formula, space group, functional, mean hole mass in HSE06 [mₑ]
In3TaSe4, #217, "HSE06 with spin-orbit coupling where it matters, averaged at 300 K, over all directions", 1.73